[r2SCAN meta-GGA] Pd segregated to the coincidence interface between Cu(111) and Ti(0001), 0.66 nm² of interface per solute atom, supercell with 4:3 surface cells, rotation angle 30°, in-plane strains in Ti of -0.6% and -0.6% (remark: this method missed its lab check; an idealized interface, with no sites tried inside the Ti; the conductor would break within itself first): Rice-Wang change in the work of separation per solute atom (negative if embrittling) (solute on the Ti fracture surface) = -0.04 eV, change in the work of separation per area (solute on the Ti fracture surface) = -0.01 J/m²
[r2SCAN meta-GGA] Mg at the coincidence interface of Rh(111) with β-Si3N4(0001), one solute atom per 1.56 nm², matched at 25:3 surface cells, rotated by 30°, Si3N4 strained by 2% and 2% (remark: this method missed its lab check; an idealized interface, with no sites tried inside the Si3N4; the host has moments that may be an artifact; the fracture surfaces are metastable; includes a transfer of charge that parted faces wouldn't have): Rice-Wang change in the work of separation per solute atom (negative if embrittling) (solute on the Si3N4 fracture surface) = -0.04 eV, change in the work of separation per area (solute on the Si3N4 fracture surface) = 0.00 J/m²
[r2SCAN+rVV10] Mn solute at the Mo(110)∥BLG coincidence-lattice interface, a single solute atom per 1.12 nm², 16:22 in-plane cell ratio, misoriented by 6.2°, graphene strained -0.1%/-2.6% (remark: the same calculation in r2SCAN missed its lab check; an idealized interface, with no sites tried inside the graphene): Rice-Wang change in the work of separation per solute atom (negative if embrittling) (solute on the Mo fracture surface) = -0.06 eV, change in the work of separation per area (solute on the Mo fracture surface) = -0.01 J/m²
[r2SCAN meta-GGA] interstitial B at the coincidence interface of Al-terminated θ-CuAl2(001) with Ti(0001), one solute atom per 1.08 nm², matched at 3:15 surface cells, rotated by 15°, Ti strained by 0.1% and -3.6% (remark: this method missed its lab check; an idealized interface, with no sites tried inside the Ti; the partner has distorted; may depend strongly on the coverage; the host has moments that may be an artifact; the interface was relaxed in a higher electronic state; a lower, rearranged form isn't counted; the conductor would break within itself first; the fracture surfaces are metastable): Rice-Wang change in the work of separation per solute atom (negative if embrittling) (solute on the CuAl2 fracture surface) = 2.09 eV, change in the work of separation per area (solute on the CuAl2 fracture surface) = 0.31 J/m²
[r2SCAN meta-GGA] Sn substituting for Ti at the (131) twin boundary in C54 TiSi2, one solute atom per 0.73 nm², with a the shortest axis and c the longest (remark: not checked against measurements; may depend strongly on the coverage): Rice-Wang change in the work of separation per solute atom (negative if embrittling) (solute at its most stable site on either fracture surface) = -3.11 eV, change in the work of separation per area (solute at its most stable site on either fracture surface) = -0.68 J/m², free-surface segregation energy from a substitutional site in bulk TiSi2 (negative if bound) (solute at its most stable site on either fracture surface) = -3.59 eV
[RPBE] Rh dopant at the coincident-lattice interphase boundary between Cu(111) and body-centred cubic Ta(110), 0.78 nm² of interface per solute atom, supercell with 14:10 surface cells, rotation angle 10.2°, in-plane strains in Ta of 3.1% and -2.7% (remark: the same calculation in r2SCAN missed its lab check; an idealized interface, with no sites tried inside the Ta; the conductor would break within itself first): Rice-Wang change in the work of separation per solute atom (negative if embrittling) (solute on the Ta fracture surface) = -0.32 eV
[DFT (PBEsol)] In at the Mo(110)/TiN(111) coincidence interface with N-terminated TiN, areal solute density 1/0.98 nm⁻², commensurate 14:13 surface cells, θ = 0.8°, ε(TiN) = 0.2%, -2.7% (remark: the same calculation in r2SCAN missed its lab check; an idealized interface, with no sites tried inside the TiN; the fracture surfaces are metastable): Rice-Wang change in the work of separation per solute atom (negative if embrittling) (solute on the Mo fracture surface) = -2.19 eV
[r2SCAN+rVV10] P at the coherent Cu(111)–2 ML h-BN interface, areal solute density 1/0.66 nm⁻², commensurate 1:1 surface cells, θ = 0°, ε(BN) = 0.7%, 0.7% (remark: the same calculation in r2SCAN missed its lab check; an idealized interface, with no sites tried inside the BN): Rice-Wang change in the work of separation per solute atom (negative if embrittling) (solute on the Cu fracture surface) = -0.01 eV, change in the work of separation per area (solute on the Cu fracture surface) = 0.00 J/m²
[r2SCAN meta-GGA] interfacial Mg in the Ir(111)/Al2O3(0001) coincidence interface (alpha polymorph of Al2O3, Al-terminated), areal solute density 1/0.77 nm⁻², commensurate 3:1 surface cells, θ = 30°, ε(Al2O3) = -1.1%, -1.1% (remark: this method missed its lab check; an idealized interface, with no sites tried inside the Al2O3; the cell's two interfaces act on each other across the thin layer): Rice-Wang change in the work of separation per solute atom (negative if embrittling) (solute on the Ir fracture surface) = -0.17 eV, change in the work of separation per area (solute on the Ir fracture surface) = -0.04 J/m²
[r2SCAN meta-GGA] F-doped Σ13 (510)[001] symmetric tilt grain boundary in bcc W, one impurity atom per 0.77 nm² (remark: only its sign was checked against measurements; the fracture surfaces are metastable): Rice-Wang change in the work of separation per solute atom (negative if embrittling) (solute left where the cleavage finds it) = -3.27 eV, change in the work of separation per area (solute left where the cleavage finds it) = -0.68 J/m²
[DFT (PBEsol)] Al at the coincidence interface of Ir(111) with β-Si3N4(0001), one solute atom per 1.60 nm², matched at 25:3 surface cells, rotated by 30°, Si3N4 strained by 3.2% and 3.2% (remark: the same calculation in r2SCAN missed its lab check; an idealized interface, with no sites tried inside the Si3N4; the fracture surfaces are metastable; includes a transfer of charge that parted faces wouldn't have): Rice-Wang change in the work of separation per solute atom (negative if embrittling) (solute on the Si3N4 fracture surface) = 0.72 eV
[r2SCAN meta-GGA] P on a Si site at the Si-terminated CoSi2(111)/N-terminated wurtzite AlN(000-1) coincidence interface, areal solute density 1/1.10 nm⁻², commensurate 9:13 surface cells, θ = 13.9°, ε(AlN) = 0.7%, 0.7% (remark: this method missed its lab check; an idealized interface, with no sites tried inside the AlN; the conductor would break within itself first): Rice-Wang change in the work of separation per solute atom (negative if embrittling) (solute on the CoSi2 fracture surface) = -0.73 eV, change in the work of separation per area (solute on the CoSi2 fracture surface) = -0.11 J/m²